Within LDA, the (110) surface of zinc-blende SiGe in F-43m (7.9 Å film, hydrogen-capped) (remark: doubtful: it includes the strain energy of another functional's geometry) is found to have an excess energy per unit surface area vs. the bulk and free H2 molecules of 0.197 J/m2.

The (11-20) surface of Ge3 Sn1 in R3m (4.2 Å film, hydrogen-capped) was studied in GGA-PBEsol, where its excess energy per unit surface area vs. the bulk and free H2 molecules equals 0.350 J/m2.

The (11-20) surface of lonsdaleite germanium (12.0 Å film, hydrogen-capped) was studied in GGA-PBEsol, where its excess energy per unit surface area vs. the bulk and free H2 molecules equals 0.381 J/m2.

The (100) surface of Ge2 Si1 in C2/m (11.9 Å film, hydrogen-capped) was studied in r²SCAN, where its excess energy per unit surface area vs. the bulk and free H2 molecules equals 0.252 J/m2.

The (11-20) surface of 2H-SiC in P63mc (9.2 Å film, hydrogen-capped) was studied in GGA-PBEsol, where its excess energy per unit surface area vs. the bulk and free H2 molecules equals 0.015 J/m2.

The (10-10) surface of wurtzite tin monocarbide (15.4 Å film, hydrogen-capped) was studied in r²SCAN (remark: doubtful: it includes the strain energy of another functional's geometry), where its excess energy per unit surface area vs. the bulk and free H2 molecules equals -0.116 J/m2.

The (100) surface of GeSi4 in C2/m (16.9 Å film, hydrogen-capped) was studied in MACE-MPA-0 (machine-learned potential), where its excess energy per unit surface area vs. the bulk and free H2 molecules equals 0.197 J/m2.

The (110) surface of Si in Ia-3 (7.1 Å film, hydrogen-capped) was studied in MACE-MPA-0 (machine-learned potential), where its excess energy per unit surface area vs. the bulk and free H2 molecules equals -0.045 J/m2.